Co substituting for Si at the tetragonal WSi2(110)/Ti-terminated TiN(111) coincidence interface, interfacial solute density of one atom per 0.71 nm², 4:9 surface cells in coincidence at 0.2°, TiN side strained by 1.2% and 0.4% by RPBE (remark: the same calculation in r2SCAN missed its lab check; an idealized interface, with no sites tried inside the TiN; the conductor would break within itself first) -> solute-induced change in the work of separation per solute atom in the Rice-Wang model, solute on the TiN side after fracture (negative = embrittling) 0.85 eV
Pca2₁ ZrO2 with 3.12% Y on cation sites and 1.56% Cl on anion sites, fully relaxed at zero stress, one Zr31YO63Cl special quasirandom structure, uniform switching path that exchanges the polar and spacer layers by r2SCAN+rVV10 (remark: not checked against measurements) -> ΔE(reversed − initial), same dopant site occupancy 29.4 meV per formula unit, spontaneous polarization P_s (half the switched charge along c) 49.6 μC cm⁻²
the aqueous cleavage of the Si-Si bond of Si(SiH3)2F-SiH3 (a cluster model of silicon) by water (helped by H3PO4), 3 further explicit waters, etchant at 1 mol/L, associative path by ωB97M-V/SMD//B3LYP-D4 (remark: this method missed its lab check) -> Gibbs energy change ΔG for forming the prereaction complex from the separated reactants at 25 °C 10.7 kJ/mol, G(TS1) − ΣG(isolated reactants) at 25 °C (Si–O bond formation and 2 H transfers) 87.3 kJ/mol, G_rel of the 1st intermediate (adduct, T = 25 °C, referenced to separated reactants) 66.9 kJ/mol, Gibbs free energy ΔG at 25 °C of the second transition state, in which the Si–Si bond breaks, referenced to infinitely separated reactants 112.3 kJ/mol, relative free energy of the bond-cleaved second intermediate bearing a new group on its center (25 °C, sum of isolated reactants set to zero) 108.5 kJ/mol, Gibbs free energy change at 25 °C from the separated reactants to the third transition state (2 H transfers) 108.6 kJ/mol
alpha-Al2O3, substitutional Y impurity at the Al site neighboring a substitutional Ge impurity at the Al site, charge 0, spin 1/2, about C3 symmetry, nucleus: Al with 6 O at 1.83 to 2.00 Å, 3.6 Å from the atom with the most spin, mean of 3 alike by DD-PBE0 on HSE06 geometries (remark: this charge is never the stable one) -> quadrupole coupling constant C_Q(²⁷Al) 3.18 MHz, spin density integrated over the atom's Voronoi cell 0.003 electrons
α-cristobalite SiO2(101) with 4.9 single silanols per nm², gain peak (mostly the rock of CH3 bonded to C) in the infrared difference spectrum (after less before, reacting groups only, field normal to the surface, 20 cm-1 line width) of the step O-H* + SiMe3(OEt) → O-SiMe2(OEt)* + CH4, 1.6 nm² cell by r2SCAN+rVV10 (remark: such values missed their lab check in r2SCAN+rVV10; the product may have lower forms) -> harmonic vibrational frequency 1123 1/cm
B on Si's site with added H near the interface of nitrided SiO2 on 4H-SiC(11-20), 1.9 Å into the 4H-SiC from interface 1 by DFT-HSE06 (remark: one site in one model) -> M_tot (spin) for charge state 0 0.00 Bohr magnetons
amorphous 1:4:1 indium-gallium-zinc oxide, Ga atom (bonded to 5 O; 3.34 Å from the defect) at an O vacancy (charge 0; the missing O was bonded to 1 In and 2 Ga; nearest metals Ga at 1.8 Å, In at 1.8 Å, Ga at 2.6 Å, Ga at 3.3 Å and Ga at 3.3 Å) by HSE06 on r2SCAN geometries (remark: such values missed their lab check; a learned potential made the glass) -> ⁷¹Ga quadrupole coupling constant (C_Q) 4.3 MHz
Ga dangling bond with three N back-bonds plus an added O atom near the interface between SiO2 and the polar faces of GaN, 0.7 Å deep in GaN, interface 1, Ga-face (0001) GaN/SiO2 by DFT-HSE06 (remark: one site in one model; the passivant also bonds to other atoms) -> M_tot (spin) for charge state +1 0.00 Bohr magnetons, shortest interatomic distance from the O atom to a bonded neighbor, O, charge state +1 1.454 Å, atomic charge of O in the intrinsic atomic orbital basis, charge state +1 -0.38 e
oxidative attack of aqueous H2O2, together with NH3, on the Ge–Si bond of the SiGe model cluster GeH(OH)2-SiH3, multi-step oxidation pathway, 3 extra explicit waters, 1 mol L⁻¹ pre-associated etchant by LC-ωPBE-D3(BJ)/SMD//B3LYP-D4 (remark: this method missed its lab check) -> Gibbs energy change ΔG for forming the prereaction complex from the separated reactants at 25 °C 22.4 kJ/mol, Gibbs free energy of the first transition state (Si-O bond formation and H transfer) relative to the separated reactants at 25 °C 51.5 kJ/mol, free energy of the intermediate before bond cleavage with respect to the isolated reactants at 25 °C 47.3 kJ/mol, Gibbs energy of the second transition state relative to the separated reactants (Ge-O forms, Ge-Si breaks, O-O breaks and 2 H transfers, 25 °C) 82.0 kJ/mol, Gibbs free energy of the product complex relative to the separated reactants at 25 °C -425.9 kJ/mol
cubic Y2O3, substitutional Ca impurity at the Y site neighboring a substitutional Al impurity at the Y site, 0 charge state, spin-1/2, at Y sites with 6 and 6 O neighbors at average distances of 2.28 and 2.28 Å respectively, near-C1 symmetry by DFT-HSE06 (remark: a lower, rearranged state exists) -> net unpaired spin on all aluminum atoms combined -0.01 electrons, net unpaired spin on all calcium atoms combined 0.00 electrons, net unpaired spin on all oxygen atoms combined 1.03 electrons, net unpaired spin on all yttrium atoms combined -0.02 electrons
4H-SiC, Si-site vacancy neighboring a substitutional vanadium impurity at the Si site, 4H polytype, charge -1, spin 1, on the hexagonal site of Si and the quasi-cubic site of Si, about Cs symmetry, nucleus: Si with 4 C at 1.84 to 1.90 Å, 1.84 Å from the atom with the most spin, mean of 2 alike by PBEsol on HSE06 geometries (remark: the isotropic part lacks core polarization) -> ²⁹Si isotropic hyperfine coupling constant 9.02 MHz, silicon-29 dipolar hyperfine coupling constant (A∥ − A_iso)/2 -0.39 MHz
hexagonal GeO2, substitutional Li impurity at the Ge site by DFT-r2SCAN -> Bader charge of the Li atom in charge state +3 0.91 e, Bader charge of the Li atom in charge state +2 0.91 e, Bader charge of the Li atom in charge state +1 0.93 e, Bader charge of the Li atom in charge state 0 0.91 e, Bader charge of the Li atom in charge state -1 0.91 e, Bader charge of the Li atom in charge state -2 0.89 e
clean m-HfO2(-111), surface Hf atom (bonded to 6 O, and to N of the adsorbate; 0.9 Å below the adsorbate-free surface's top heavy atom; one of 3 alike) beside the adsorbed product of the step Ta(NMe2)5 → Ta(NMe2)4* + NMe2*, at a coverage of 0.76/nm² by r2SCAN+rVV10 (remark: the product may have lower forms) -> smallest bonded Hf–O distance 2.04 Å, max. Hf-O bond distance 2.40 Å, distance from surface Hf to the bonded N atom of the adsorbate 2.33 Å
low-density a-InGaZnO4 (ρ = 5.53 g/cm³), O atom (bonded to 1 In, 1 Ga and 1 Zn; 3.30 Å from the defect) at an O vacancy with one H 2.7 Å away (charge -1; as H on metal; the missing O was bonded to 2 In and 1 Zn; the metals nearest to the vacant site are Zn at 1.7 Å, In at 1.7 Å, In at 2.3 Å, Zn at 3.2 Å and In at 3.3 Å) by LAK on r2SCAN geometries (remark: such values missed their lab check; a learned potential made the glass; metals trap two of the electrons, and in HSE06 such forms are almost never as stable as charge +1) -> oxygen-17 quadrupolar coupling C_Q 3.73 MHz
Co (space group P63/mmc), one-dimensional strain normal to (0001), laterally clamped by DFT-PBEsol (remark: past the first instability in PBEsol) -> volumetric strain at a tensile strain of 12% 12.0 %, volumetric strain at a tensile strain of 15% 15.0 %, volumetric strain at a tensile strain of 18% 18.0 %, volumetric strain at a tensile strain of 21% 21.0 %, volumetric strain at a tensile strain of 24% 24.0 %, volumetric strain at a tensile strain of 27% 27.0 %
gallium zinc oxide (amorphous, 1 Ga per 5 Zn), O atom (neighbours Ga at 1.91 Å (which has 4 O), Zn at 1.96 Å (4 O), Zn at 1.98 Å (3 O), Zn at 1.98 Å (3 O); 2.64 Å from the defect) at an O vacancy holding one H (charge +1; as H on metal; the missing O was bonded to 5 Zn; nearest metals Zn at 2.1 Å, Zn at 2.1 Å, Zn at 2.4 Å, Zn at 2.4 Å and Zn at 2.8 Å) by DFT-r2SCAN (remark: such values missed their lab check; a learned potential made the glass; the sign means little, as η is near 1) -> oxygen-17 quadrupolar coupling C_Q -2.54 MHz, quadrupolar asymmetry parameter η_Q 0.91
hexagonal wurtzite Al0.67Sc0.33N(0001) slab between the Ti-terminated (111) surfaces of two TiN electrodes shorted together, 8 cation planes thick, ordered alloy with zigzag chains of the rarer cation, rock-salt TiN strained to fit the film, abrupt single-domain model, polarized from bottom to top, with one N moved from the film's outermost layer into the electrode at the bottom interface, one per 55 Å², neutral cell, planes counted from the interface that the polarization points away from by r2SCAN+rVV10 (remark: not checked against measurements; the electrode is strained by up to 5.6%) -> avg. cation Bader charge, cation plane no. 7 2.22 e, avg. cation Bader charge, cation plane no. 8 1.74 e
gas-phase dissociative electron attachment e⁻ + MoCl2(NCMe)2 → MoCl(NCMe)2⁻ + Cl, NCMe: acetonitrile by PBE0-D3(BJ)//ωB97X-D3(BJ) (remark: not checked against measurements) -> thermodynamic threshold energy at 0 K 1.57 eV
rock-salt MgO, substitutional Li impurity at the Mg site neighboring a substitutional F impurity at the O site, charge 0, atom: F with 5 Mg at 2.12 to 2.19 Å and 1 Li at 2.34 Å, part of the defect by r2SCAN ΔSCF (remark: such values missed their lab check, which had only other elements) -> F 1s core-level binding energy shift relative to substitutional F on the O site in charge state +1 -0.69 eV, F 1s BE shift due to initial-state effects, relative to the F-on-O defect at q = +1 -0.74 eV, final-state contribution to the F 1s core-level shift relative to F on the O site in charge state +1 0.05 eV
amorphous 3:2:1 indium-gallium-zinc oxide, O atom (bonded to 2 In and 1 Ga; 3.98 Å from the defect) at interstitial H (charge +1; as a hydroxyl; nearest metals Zn at 2.4 Å, In at 2.5 Å, Zn at 2.5 Å, Ga at 2.6 Å and Zn at 2.7 Å) by HSE06 on r2SCAN geometries (remark: such values missed their lab check; a learned potential made the glass) -> oxygen-17 quadrupolar coupling C_Q 5.91 MHz
reaction Hf(NH3)Cp2* → Hf(NH3)(Cp)* + (Cp)* on Hf/N-terminated HfN(100) by harmonic transition-state theory on r2SCAN+rVV10//rev-vdW-DF2 (remark: the same calculation in rev-vdW-DF2 missed its lab check on barriers; the barrier may be far too high, as the path may not begin at the reactant's lowest pose) -> 200 °C forward rate constant, log10(k/s⁻¹) 5.7, 300 °C forward rate constant, log10(k/s⁻¹) 7.3, 400 °C forward rate constant, log10(k/s⁻¹) 8.4, log10(k_rev/s⁻¹) at 300 °C, per site at unit coverages 8.6
hexagonal GaN, substitutional Sn impurity at the Ga site neighboring a substitutional Al impurity at the Ga site, charge +1, atom: Sn with 4 N at 2.04 to 2.05 Å, part of the defect by r2SCAN ΔSCF (remark: such values missed their lab check, which had only other elements) -> Sn 3d core-level binding energy shift relative to substitutional Sn on the Ga site in charge state +1 0.01 eV, Sn 3d BE shift due to initial-state effects, relative to the Sn-on-Ga defect at q = +1 0.00 eV, final-state contribution to the Sn 3d core-level shift relative to Sn on the Ga site in charge state +1 0.01 eV
isolated Au(ads) at step B (triangular microfacet) of Al(111) by transition-state theory on r2SCAN+rVV10 (remark: this method missed its lab check on barriers) -> k_edge per path for hopping along the step foot (T = 25 °C) 48 s⁻¹, k_edge per path for hopping along the step foot (T = 100 °C) 6400 s⁻¹, k_edge per path for hopping along the step foot (T = 250 °C) 1.7e+06 s⁻¹, k_edge per path for hopping along the step foot (T = 400 °C) 3.7e+07 s⁻¹
hafnon (HfSiO4), substitutional Ag impurity at the Hf site by DFT-HSE06 -> zero-phonon transition energy for hole capture by the q = -3 defect 3.91 eV, relaxation energy for hole capture in charge state -3 0.94 eV, mean phonon energy ħω for hole capture at q = -3 82 meV, Huang–Rhys factor S (lower bound, hole capture, q = -3) 11.4, classical barrier for nonradiative hole capture in charge state -3 2.36 eV, free-to-bound emission peak (radiative hole capture, initial q = -3) 2.97 eV